KBePO4 (#33), holes in the valence band by r²SCAN with spin–orbit coupling → thermoelectric power (TEP) at 600 K with doping of 1e+18 per cubic centimetre 760 uV/K, thermoelectric power (TEP) at 600 K with doping of 1e+19 per cubic centimetre 562 uV/K, thermoelectric power (TEP) at 600 K with doping of 1e+20 per cubic centimetre 364 uV/K, thermoelectric power (TEP) at 600 K with doping of 1e+21 per cubic centimetre 175 uV/K